Ca1 Ir2 O6 (space group #162) by MS-B86bl (remark: doubtful) => formation energy per atom -1.07 eV per atom